r2SCAN+DMFT at 600 K with a fixed double counting, paramagnetic, with an assumed rate for phonons predicts that Fe3GaSi2 (P-3m1) (double counting: fixed, bands: r2scan, kelvin: 600) (remark: with mostly assumed scattering) has a DMFT resistivity at 600 K of 31.1 μΩ·cm and a DMFT thermopower in the paramagnetic state at 600 K of -30 uV/K.

G0W0 with spin-orbit coupling gives SrIn2P2 (P63/mmc) a calculated VBM–CBM gap of 1.12 eV.

r2SCAN+rVV10 gives Mo3Se3I (R-3) a ρ of 6.84 g cm⁻³, a decomposition energy ΔE_d (compound minus competing phases) of -2 meV atom⁻¹, a cohesive energy of the solid of 4.52 eV/atom and a density of states at the Fermi level of 0.68 per eV per atom.

r2SCAN meta-GGA predicts that Lu6WO12 (#148) (temperature: 300) has a r2SCAN Boltzmann-transport lattice thermal conductivity κ_l along the best-conducting direction at room temperature of 4.85 W/(m K), a κ_L (avg., isotopically pure, 300 K, r2SCAN-BTE) of 4.23 W/(m K), a four-phonon contribution to the total scattering rate of heat-carrying phonons at room temperature (BTE, r2SCAN) of 13.4 %, a phonon mean free path at 50% cumulative lattice thermal conductivity at room temperature (BTE, r2SCAN) of 53.6 nm, a r2SCAN phonon thermal conductivity in the a direction at room temperature from Boltzmann transport theory of 3.92 W/(m K) and a κ_ph(300 K) parallel to b from the Peierls–Boltzmann equation at the r²SCAN level of 3.92 W/(m K).